Computed values

An O atom (bonded to 3 In, 1 Ga and 1 Zn; to 2 In, 1 Ga and 1 Zn without the defect; 3.92 Å from the defect) at interstitial H (charge -1; as a hydroxyl; nearest metals Zn at 2.6 Å, Ga at 2.7 Å, In at 2.7 Å, Zn at 2.8 Å and Ga at 2.8 Å) in InGaZnO4 in the amorphous state was studied in HSE06 on r2SCAN geometries (remark: such values missed their lab check; a learned potential made the glass; metals trap two of the electrons, and in HSE06 such forms are almost never as stable as charge +1), where its ¹⁷O quadrupole coupling constant (C_Q) equals -2.87 MHz.

Within LAK on r2SCAN geometries, an O atom (bonded to 4 Ga; 3.26 Å from the defect) at interstitial H (charge +1; as a hydroxyl; nearest metals Ga at 2.5 Å, Ga at 2.5 Å, Zn at 2.5 Å, Zn at 2.5 Å and Ga at 2.6 Å) in amorphous GaZnO_x (Ga/Zn = 5/1) (remark: such values missed their lab check; a learned potential made the glass; includes a lasting rearrangement of the glass) is found to have a ¹⁷O quadrupole coupling constant (C_Q) of -2.12 MHz.

Within r²SCAN, an O atom (neighbours Zn at 1.91 Å (which has 4 O), Zn at 1.98 Å (4 O), Zn at 1.99 Å (4 O); 3.39 Å from the defect) at an O vacancy holding one H (charge -1; as H on metal; the missing O was bonded to 1 In and 2 Zn; nearest metals Zn at 1.9 Å, Zn at 1.9 Å, In at 2.5 Å, Zn at 3.0 Å and Ga at 3.1 Å) in a-In–Ga–Zn–O with cation ratio In:Ga:Zn = 1:1:4 (remark: such values missed their lab check; a learned potential made the glass; metals trap two of the electrons, and in HSE06 such forms are almost never as stable as charge +1; includes a lasting rearrangement of the glass) is found to have a ¹⁷O quadrupole coupling constant (C_Q) of 3.85 MHz and a quadrupolar asymmetry parameter η_Q of 0.48.

An O atom (bonded to 2 In, 1 Ga and 1 Zn; 3.24 Å from the defect) at an O vacancy (charge +2; the missing O was bonded to 2 In, 1 Ga and 1 Zn; nearest metals Zn at 1.9 Å, Ga at 2.0 Å, In at 2.4 Å, In at 2.6 Å and Ga at 3.3 Å) in amorphous In-Ga-Zn oxide (In:Ga:Zn = 2:1:2) was studied in HSE06 on r2SCAN geometries (remark: such values missed their lab check; a learned potential made the glass; the sign means little, as η is near 1), where its ¹⁷O quadrupole coupling constant (C_Q) equals 2.94 MHz.

Within r²SCAN, an O atom (bonded to 2 In and 2 Zn; to 2 In and 1 Zn without the defect; 3.47 Å from the defect) at interstitial H (charge +1; as a hydroxyl; nearest metals Ga at 2.3 Å, Zn at 2.5 Å, In at 2.6 Å, In at 2.9 Å and Ga at 2.9 Å) in a-In–Ga–Zn–O with cation ratio In:Ga:Zn = 1:3:6 (remark: such values missed their lab check; a learned potential made the glass) is found to have a ¹⁷O quadrupole coupling constant (C_Q) of -2.74 MHz and a quadrupolar asymmetry parameter η_Q of 0.65.

An O atom (bonded to 3 In and 1 Zn; 3.21 Å from the defect) at an O vacancy holding two H (charge 0; as two H on metals; the missing O was bonded to 3 In and 1 Zn; nearest metals In at 2.1 Å, Zn at 2.3 Å, In at 2.5 Å, In at 2.6 Å and Zn at 3.4 Å) in a-In–Ga–Zn–O with cation ratio In:Ga:Zn = 1:1:2 was studied in LAK on r2SCAN geometries (remark: such values missed their lab check; a learned potential made the glass; includes a lasting rearrangement of the glass), where its ¹⁷O quadrupole coupling constant (C_Q) equals 1.80 MHz.

An O atom (neighbours Ga at 1.86 Å (which has 4 O), In at 2.09 Å (6 O), In at 2.15 Å (6 O); 3.41 Å from the defect) at an O vacancy (charge +2; the missing O was bonded to 3 In and 1 Ga; nearest metals In at 2.4 Å, In at 2.4 Å, In at 2.7 Å, Ga at 3.0 Å and Ga at 3.5 Å) in amorphous InGaO_x (In/Ga = 3/1) was studied in HSE06 on r2SCAN geometries (remark: such values missed their lab check; a learned potential made the glass; includes a lasting rearrangement of the glass), where its ¹⁷O quadrupole coupling constant (C_Q) equals 3.77 MHz and its quadrupolar asymmetry parameter η_Q equals 0.60.

An O atom (bonded to 4 In; 3.37 Å from the defect) at interstitial H (charge +1; as a hydroxyl; nearest metals In at 2.9 Å, In at 2.9 Å, In at 2.9 Å, In at 3.1 Å and In at 3.1 Å) in In2O3 in the amorphous state was studied in HSE06 on r2SCAN geometries (remark: such values missed their lab check; a learned potential made the glass; the sign means little, as η is near 1), where its ¹⁷O quadrupole coupling constant (C_Q) equals 2.46 MHz.

Within HSE06 on r2SCAN geometries, an O atom (bonded to 2 In and 1 Ga at 1.91 to 2.09 Å) in amorphous In-Ga-Zn oxide (In:Ga:Zn = 2:1:1) (defect-free, quenched sample 1) (remark: such values missed their lab check; a learned potential made the glass) is found to have a ¹⁷O quadrupole coupling constant (C_Q) of 4.61 MHz.

Within LAK on r2SCAN geometries, an O atom (bonded to 2 In and 1 Ga; 3.36 Å from the defect) at interstitial H (charge -1; as a hydroxyl; nearest metals Ga at 2.5 Å, In at 2.5 Å, Ga at 2.5 Å, Ga at 2.8 Å and In at 2.9 Å) in amorphous InGaO_x (In/Ga = 1/5) (remark: such values missed their lab check; a learned potential made the glass; metals trap two of the electrons, and in HSE06 such forms are almost never as stable as charge +1) is found to have a ¹⁷O quadrupole coupling constant (C_Q) of 4.53 MHz.

An O atom (bonded to 2 In and 1 Ga; 3.45 Å from the defect) at interstitial H (charge -1; as a hydroxyl; nearest metals Ga at 2.4 Å, In at 2.8 Å, In at 2.9 Å, In at 3.1 Å and Ga at 3.1 Å) in a-In–Ga–Zn–O with cation ratio In:Ga:Zn = 3:2:1 was studied in HSE06 on r2SCAN geometries (remark: such values missed their lab check; a learned potential made the glass; metals trap two of the electrons, and in HSE06 such forms are almost never as stable as charge +1; includes a lasting rearrangement of the glass), where its ¹⁷O quadrupole coupling constant (C_Q) equals 5.25 MHz.

An O atom (bonded to 2 In, 1 Ga and 1 Zn; to 1 In, 1 Ga and 1 Zn without the defect; 2.92 Å from the defect) at interstitial H (charge +1; as a hydroxyl; nearest metals Zn at 2.3 Å, In at 2.6 Å, In at 2.6 Å, Zn at 2.6 Å and In at 3.0 Å) in a-In–Ga–Zn–O with cation ratio In:Ga:Zn = 4:2:3 was studied in r²SCAN (remark: such values missed their lab check; a learned potential made the glass; the structure isn't a minimum in HSE06; includes a lasting rearrangement of the glass), where its ¹⁷O quadrupole coupling constant (C_Q) equals 1.85 MHz and its quadrupolar asymmetry parameter η_Q equals 0.61.